[r2SCAN] amorphous In-Ga oxide (In:Ga = 1:2), Ga atom (bonded to 5 O; to 4 O without the defect; 2.69 Å from the defect) at an O vacancy holding one H (charge +1; as H on metal; the missing O was bonded to 3 Ga; nearest metals Ga at 1.9 Å, Ga at 2.3 Å, Ga at 2.7 Å, Ga at 2.9 Å and Ga at 2.9 Å) (remark: such values missed their lab check; a learned potential made the glass): quadrupole coupling C_Q of ⁷¹Ga = 20.4 MHz, field-gradient asymmetry η = 0.59
[HSE06 on r²SCAN geometries] amorphous mixed oxide of indium, gallium and zinc in the atomic proportions 1:3:6, Zn atom (bonded to 4 O; 3.43 Å from the defect) at an O vacancy holding one H (charge -1; as H on metal; the missing O was bonded to 2 Ga and 1 Zn; nearest metals Ga at 1.7 Å, Zn at 1.9 Å, Ga at 2.5 Å, Zn at 3.2 Å and Ga at 3.3 Å) (remark: such values missed their lab check; a learned potential made the glass; it may ionize in a larger cell; metals trap two of the electrons, and in HSE06 such forms are almost never as stable as charge +1; the sign means little, as η is near 1): quadrupole coupling C_Q of ⁶⁷Zn = -35.3 MHz
[r²SCAN on r²SCAN+rVV10 geometries] a-Ta2O5 (4.7 OH/nm²), reacted SiCl4 (split into Cl3Si (on O) and Cl (with no bond to the surface)), coverage = 0.79/nm2 (remark: one small patch, and a learned potential made the glass; the surface is metastable, as it has a lower form; other products may be lower): shift of the vacuum level by the adsorbate (relative to the adsorbate-free surface) = 1.34 eV
[rev-vdW-DF2] Ti(CH3)Cl3(ads) → TiCl3(ads) + CH3(ads) on Si-terminated TiSi2(111) (C54 phase) precovered with 10.3×10¹⁴ Cl atoms/cm², surface cell area 1.36 nm² (remark: this method missed its lab check on clean surfaces' barriers; the layer has a lower arrangement that the search missed; the surface itself rearranges; counts from the reactant's rearranged layer; may include a further rebuilding of the surface; it binds differently on the clean surface): energy of the transition state less that on the clean surface, both relative to the gas = 1.81 eV
[HSE06] monoclinic ZrO2 in P21/c, Nb on Zr's site next to Sr on Zr's site, charge -2, spin 1/2, about C1 symmetry, nucleus: Zr with 7 O at 1.99 to 2.31 Å, 3.92 Å from the atom with the most spin (remark: hardly checked against measurements for such a metal; the isotropic part lacks core polarization): axial ⁹¹Zr hyperfine coupling b (A∥ = a + 2b) = 0.71 MHz
[ωB97X-D3(BJ)] RC for the gas-phase protolysis MoO2I2 + (CH3)3CNH2 → MoO2((CH3)3CNH)I + HI, spin multiplicity 1: Mo-I distance (bond that the reaction breaks) = 2.71 Å, Mo-I Mayer bond order (bond that the reaction breaks) = 0.97, H-N distance (bond that the reaction breaks) = 1.02 Å, H-N Mayer bond order (bond that the reaction breaks) = 0.95, Mo-N distance (bond that the reaction forms) = 2.28 Å, Mo-N Mayer bond order (bond that the reaction forms) = 0.45
[HSE06] Cu substituting for Ga, with H added, near the a-HfO2/a-InGaZnO4 interface, 3.1 Å into the a-InGaZnO4 from interface 1 (remark: one site in one model; not checked against measurements): passivation reaction energy (negative if exothermic) exchanging atoms with H2 molecules (Fermi level at mid-gap of amorphous InGaZnO4) = -2.75 eV
[rev-vdW-DF2] Ge(111) surface whose outermost atoms are each bonded to one terminal H, ordered monolayer of the alkyne C10H18 (Ge-H* + R-C≡CH → Ge-CH=CHR*, R = octyl), 3.61 molecules/nm², 1 per cell (remark: not checked against measurements): reaction energy per molecule (from the uncoated surface and the gas, negative if favourable) = -2.49 eV, reaction energy per area (from the uncoated surface and the gas, negative if favourable) = -9.0 eV/nm²
[r²SCAN with half a core hole] amorphous In-Zn oxide (In:Zn = 2:1), O atom (of a hydroxyl; neighbours In at 2.17 Å (which has 5 O), In at 2.19 Å (6 O); H at 0.991 Å; 0.99 Å from the defect) at interstitial H (charge +1; as a hydroxyl; nearest metals In at 2.4 Å, In at 2.7 Å, In at 2.8 Å, In at 2.9 Å and In at 3.3 Å), 1 eV broadening, energy scale calibrated to ZnO's measured peak (remark: such values missed their lab check; a learned potential made the glass): onset of the O K-edge absorption (where the cross-section reaches 0.25 Mb) = 532.99 eV, centroid of the O K-edge absorption (over 528 to 548 eV) = 539.88 eV, peak energy of the O K-edge absorption (1st of 2 peaks) = 538.0 eV, peak energy of the O K-edge absorption (2nd of 2 peaks) = 540.3 eV
[harmonic transition-state theory on rev-vdW-DF2] dissociation of adsorbed CH3C(O)CC(CH3)O into CH3CCC(CH3)O* and O* on the Al/Rh-terminated (110) surface of RhAl at an O precoverage of 5.9 nm⁻², surface cell area 1.01 nm² (remark: this method missed its lab check on clean surfaces' barriers; the surface itself rearranges): log10 of the forward rate constant in s⁻¹ (200 °C) = 6.3, log10 of the forward rate constant in s⁻¹ (300 °C) = 7.3, log10 of the forward rate constant in s⁻¹ (400 °C) = 8.1, log10 of the backward rate constant in s⁻¹ (300 °C, per site at unit coverages) = 2.4
[rev-vdW-DF2] clean Mo(110) surface, band of the umbrella of CH3 bonded to two Mo and Pt (mixed with the umbrella of CH3 bonded to Pt; 2 modes per cell) at the reacting site after the step Pt(MeCp)Me3 → Pt(MeCp)Me2* + Me*, cell area 1.1 nm² (remark: such values missed their lab check in r2SCAN+rVV10; other bonds also changed, which the equation doesn't show; the product may have lower forms): harmonic wavenumber (intensity-weighted mean) = 1146 cm-1
[LC-ωPBE-D3(BJ)/SMD//B3LYP-D4 with no outer waters] aqueous conversion of [Ru(NO3)(OH)3(H2O)2] (octahedral, triplet, ligand bound by 1 O) to [Ru(NO3)(OH)3(H2O)] (trigonal bipyramidal, singlet, ligand bound by 1 O), balanced by liquid water; ligand, in any protonation state: nitrate (remark: not checked against measurements): standard Gibbs energy change at 25 °C = -0.5 kJ/mol